Computed values

At the hybrid DFT (HSE06) level, the Sn$_{\mathrm{Si}}$ defect in SiZr$_2$ in I4/mcm, #140 (1 out of 8) shows a density of states within about 0.4 eV of the Fermi level of 0.390 states/eV per atom.